{"formula": "W3ReS4Se4", "sg": "P3m1", "case": "at 4 GPa", "xc": "SCAN", "density of states N(E) averaged over approximately EF ± 0.4 eV [states/eV per atom]": 0.208}
{"formula": "μ-Ta7Co6", "xc": "DFT-PBEsol", "density of states N(E) averaged over approximately EF ± 0.4 eV [states/eV per atom]": 1.028}
{"formula": "NbZr2Ta5Si4", "sg": "Cmm2", "xc": "revTPSS", "density of states N(E) averaged over approximately EF ± 0.4 eV [states/eV per atom]": 0.595}
{"formula": "Pd8In2Se", "sg": "P4/mmm", "xc": "DFT (LDA)", "density of states N(E) averaged over approximately EF ± 0.4 eV [states/eV per atom]": 0.355}